DFT results

A dilute solid solution of aluminum in TiW7 (space group Im-3m, No. 229) was studied in r2SCAN (remark: it replaces W; with a chemical potential of -0.02 eV for the replaced atom), where its heat of solution from its element equals 0.27 eV.

A dilute solid solution of selenium in CrGe (space group P213, No. 198) was studied in r2SCAN (remark: it replaces Ge; with a chemical potential of 0.0 eV for the replaced atom), where its heat of solution from its element equals -0.03 eV.

Within r2SCAN, a dilute solid solution of tin in FeAl (space group P4/mmm, No. 123) (remark: it replaces Al; with a chemical potential of -0.29 eV for the replaced atom) is found to have a heat of solution from its element of 1.15 eV.

Within r2SCAN, a dilute solid solution of scandium in Cu3Al (space group Pmmn, No. 59) (remark: it replaces Al; with a chemical potential of -0.69 eV for the replaced atom) is found to have a heat of solution from its element of -0.28 eV.

A dilute solid solution of germanium in alpha-Pt2Si was studied in r2SCAN (remark: it replaces Si; with a chemical potential of -1.88 eV for the replaced atom), where its heat of solution from its element equals -0.81 eV.

Within r2SCAN, a dilute solid solution of silicon in La6Pd13Zn4 (space group Im-3m, No. 229) (remark: it replaces Zn; with a chemical potential of -0.63 eV for the replaced atom) is found to have a heat of solution from its element of -0.83 eV.

A dilute solid solution of chromium in NiPt3Si4 (space group P21/m, No. 11) was studied in r2SCAN (remark: it replaces Pt; with a chemical potential of -1.3 eV for the replaced atom), where its heat of solution from its element equals -0.52 eV.

Dilute O on the B site in Mg2CoRh5B2 (space group P4/mbm, No. 127) was studied in r2SCAN (remark: with a chemical potential of -1.53 eV for the replaced atom), where its heat of solution from its element equals -0.21 eV.

A dilute Mo solute in C49 TiSi2 (space group Cmcm) was studied in r2SCAN (remark: it replaces Ti; with a chemical potential of -1.64 eV for the replaced atom), where its heat of solution from its element equals -0.31 eV.

A dilute solid solution of gallium in C49 ZrSi2 was studied in r2SCAN (remark: it replaces Si; with a chemical potential of -0.01 eV for the replaced atom), where its heat of solution from its element equals -0.16 eV.

A dilute solid solution of tin in BaAu2 (space group P6/mmm, No. 191) was studied in r2SCAN (remark: it replaces Au; with a chemical potential of -0.87 eV for the replaced atom), where its heat of solution from its element equals -0.25 eV.

A dilute solid solution of gold in Heusler MgNi2Sn was studied in r2SCAN (remark: it replaces Sn; with a chemical potential of -0.49 eV for the replaced atom), where its heat of solution from its element equals -0.05 eV.